formula & space group & functional & result & measured \\
\hline
SrTa$_2$Si$_2$C & P4/mmm & MACE-MPA-0 (machine-learned potential) & elastic modulus C$_{44}$ 53.54 GPa; isotropic Poisson ratio (VRH) 0.279; isotropic aggregate V$_P$ 5.196 km s⁻¹; transverse sound velocity v$_t$ of the polycrystalline aggregate 2.877 km s⁻¹; Debye temperature (elastic) 364.3 K & - \\
NiTa intermetallic & P4/nmm & SevenNet-l3i5 (machine-learned potential) & elastic modulus C$_{44}$ 67.71 GPa; isotropic Poisson ratio (VRH) 0.412; isotropic aggregate V$_P$ 4.727 km s⁻¹; transverse sound velocity v$_t$ of the polycrystalline aggregate 1.829 km s⁻¹; Debye temperature (elastic) 253.5 K & - \\
BaNiBr6 & R-3m & PET-OMAD-S (machine-learned potential) & elastic modulus C$_{44}$ 15.29 GPa; isotropic Poisson ratio (VRH) 0.311; isotropic aggregate V$_P$ 2.807 km s⁻¹; transverse sound velocity v$_t$ of the polycrystalline aggregate 1.471 km s⁻¹; Debye temperature (elastic) 162.6 K & - \\
barium palladium oxide BaPdO$_3$ & P6$_3$mc & SevenNet-0 (machine-learned potential) & elastic modulus C$_{44}$ 13.64 GPa; isotropic Poisson ratio (VRH) 0.305; isotropic aggregate V$_P$ 3.646 km s⁻¹; transverse sound velocity v$_t$ of the polycrystalline aggregate 1.931 km s⁻¹; Debye temperature (elastic) 255.7 K & - \\
cesium scandium cadmium fluoride CsScCdF$_6$ & P312 & PET-MAD-S 1.6 (machine-learned potential) & elastic modulus C$_{44}$ 11.84 GPa; isotropic Poisson ratio (VRH) 0.352; isotropic aggregate V$_P$ 3.479 km s⁻¹; transverse sound velocity v$_t$ of the polycrystalline aggregate 1.664 km s⁻¹; Debye temperature (elastic) 204.4 K & - \\
MoPd3Zn2 & P4/mmm & MACE-MPA-0 (machine-learned potential) & elastic modulus C$_{44}$ 93.43 GPa; isotropic Poisson ratio (VRH) 0.312; isotropic aggregate V$_P$ 5.035 km s⁻¹; transverse sound velocity v$_t$ of the polycrystalline aggregate 2.629 km s⁻¹; Debye temperature (elastic) 358.0 K & - \\
Ga$_8$PAs$_5$Sb$_2$ & R3m & PET-OMAD-S+D3(BJ) (machine-learned potential) & elastic modulus C$_{44}$ 31.70 GPa; isotropic Poisson ratio (VRH) 0.271; Vickers hardness (empirical model) 5.414 GPa; isotropic aggregate V$_P$ 4.574 km s⁻¹; transverse sound velocity v$_t$ of the polycrystalline aggregate 2.564 km s⁻¹; Debye temperature (elastic) 298.9 K & - \\
AgNi2Sn & P4/mmm & PET-OMat-S (machine-learned potential) & elastic modulus C$_{44}$ 70.03 GPa; isotropic Poisson ratio (VRH) 0.355; isotropic aggregate V$_P$ 4.401 km s⁻¹; transverse sound velocity v$_t$ of the polycrystalline aggregate 2.087 km s⁻¹; Debye temperature (elastic) 284.8 K & - \\
Zn$_2$GeSiSb$_4$ & I$\bar{4}$2m & PET-OMat-S (machine-learned potential) & elastic modulus C$_{44}$ 33.62 GPa; isotropic Poisson ratio (VRH) 0.293; isotropic aggregate V$_P$ 3.870 km s⁻¹; transverse sound velocity v$_t$ of the polycrystalline aggregate 2.093 km s⁻¹; Debye temperature (elastic) 226.4 K & - \\
ruthenium nickel germanide RuNi$_3$Ge$_2$ & P4mm & PET-OMat-S (machine-learned potential) & elastic modulus C$_{44}$ 46.04 GPa; isotropic Poisson ratio (VRH) 0.425 & - \\
RbTlS2 & P-6m2 & PET-OMat-S (machine-learned potential) & elastic modulus C$_{44}$ 7.65 GPa; isotropic Poisson ratio (VRH) 0.341; isotropic aggregate V$_P$ 2.332 km s⁻¹; transverse sound velocity v$_t$ of the polycrystalline aggregate 1.145 km s⁻¹; Debye temperature (elastic) 118.5 K & - \\
lithium barium antimonide Li$_4$BaSb$_2$ & R$\bar{3}$m & PET-OMAD-S (machine-learned potential) & elastic modulus C$_{44}$ 16.44 GPa; isotropic Poisson ratio (VRH) 0.206; isotropic aggregate V$_P$ 3.854 km s⁻¹; transverse sound velocity v$_t$ of the polycrystalline aggregate 2.345 km s⁻¹; Debye temperature (elastic) 267.8 K & - \\
gold copper indium oxide AuCuIn$_2$O$_4$ & P$\bar{6}$m2 & GGA-PBEsol & elastic modulus C$_{44}$ 16.96 GPa; isotropic Poisson ratio (VRH) 0.379; isotropic aggregate V$_P$ 4.751 km s⁻¹; transverse sound velocity v$_t$ of the polycrystalline aggregate 2.095 km s⁻¹; Debye temperature (elastic) 290.9 K & - \\
L11 PtPd & - & PET-OMAD-S (machine-learned potential) & elastic modulus C$_{44}$ 38.18 GPa; isotropic Poisson ratio (VRH) 0.397; isotropic aggregate V$_P$ 4.263 km s⁻¹; transverse sound velocity v$_t$ of the polycrystalline aggregate 1.761 km s⁻¹; Debye temperature (elastic) 242.1 K & - \\
GaAl$_4$P$_4$As & R3m & PET-OMat-S (machine-learned potential) & elastic modulus C$_{44}$ 40.49 GPa; isotropic Poisson ratio (VRH) 0.253; Vickers hardness (empirical model) 6.919 GPa; isotropic aggregate V$_P$ 6.885 km s⁻¹; transverse sound velocity v$_t$ of the polycrystalline aggregate 3.959 km s⁻¹; Debye temperature (elastic) 471.6 K & - \\
Ca2SrO3 & P-3m1 & rigid-ion Morse (force field) & elastic modulus C$_{44}$ 76.59 GPa; isotropic Poisson ratio (VRH) 0.269; isotropic aggregate V$_P$ 6.605 km s⁻¹; transverse sound velocity v$_t$ of the polycrystalline aggregate 3.714 km s⁻¹; Debye temperature (elastic) 502.9 K & - \\
In$_2$HfZn$_3$ intermetallic & P4/mmm & PET-OMAD-S (machine-learned potential) & elastic modulus C$_{44}$ 27.47 GPa; isotropic Poisson ratio (VRH) 0.427 & - \\
Hf3TiC2Ge2 & P3m1 & GGA-PBEsol & elastic modulus C$_{44}$ 117.9 GPa; isotropic Poisson ratio (VRH) 0.242; isotropic aggregate V$_P$ 5.355 km s⁻¹; transverse sound velocity v$_t$ of the polycrystalline aggregate 3.126 km s⁻¹; Debye temperature (elastic) 419.4 K & - \\
cadmium tin oxide CdSnO$_3$ & R3c & PET-OMAD-S (machine-learned potential) & elastic modulus C$_{44}$ 72.10 GPa; isotropic Poisson ratio (VRH) 0.301; isotropic aggregate V$_P$ 5.884 km s⁻¹; transverse sound velocity v$_t$ of the polycrystalline aggregate 3.141 km s⁻¹; Debye temperature (elastic) 451.0 K & CdSnO3 (perovskite structure, Pnma): longitudinal speed of sound 6.33 km/s (polycrystal), transverse speed of sound 3.38 km/s (polycrystal) \\
Cd$_5$ZnSe$_3$Te$_3$ & P3m1 & Stillinger-Weber (force field) & elastic modulus C$_{44}$ 23.39 GPa; isotropic Poisson ratio (VRH) 0.284; isotropic aggregate V$_P$ 3.783 km s⁻¹; transverse sound velocity v$_t$ of the polycrystalline aggregate 2.078 km s⁻¹; Debye temperature (elastic) 222.3 K & - \\
Ti$_2$CO & R3m & MACE-MPA-0 (machine-learned potential) & elastic modulus C$_{44}$ 54.51 GPa; isotropic Poisson ratio (VRH) 0.288; isotropic aggregate V$_P$ 7.851 km s⁻¹; transverse sound velocity v$_t$ of the polycrystalline aggregate 4.285 km s⁻¹; Debye temperature (elastic) 654.8 K & - \\
LaAgZn$_2$ intermetallic & F$\bar{4}$3m & HSE06 hybrid DFT & elastic modulus C$_{44}$ 3.87 GPa; isotropic Poisson ratio (VRH) 0.441; isotropic aggregate V$_P$ 3.147 km s⁻¹; transverse sound velocity v$_t$ of the polycrystalline aggregate 1.019 km s⁻¹; Debye temperature (elastic) 124.0 K & - \\
Ba3Ta2O8 & R-3m & GGA-PBEsol & elastic modulus C$_{44}$ 19.91 GPa; frequency of the highest optical mode at Γ in the computed cell 868.0 1/cm; isotropic Poisson ratio (VRH) 0.348; isotropic aggregate V$_P$ 4.023 km s⁻¹; transverse sound velocity v$_t$ of the polycrystalline aggregate 1.944 km s⁻¹; Debye temperature (elastic) 252.7 K & - \\
BaAgAl$_6$ intermetallic & P4/mmm & PET-OMat-S (machine-learned potential) & elastic modulus C$_{44}$ 25.94 GPa; isotropic Poisson ratio (VRH) 0.300; isotropic aggregate V$_P$ 4.839 km s⁻¹; transverse sound velocity v$_t$ of the polycrystalline aggregate 2.588 km s⁻¹; Debye temperature (elastic) 307.4 K & - \\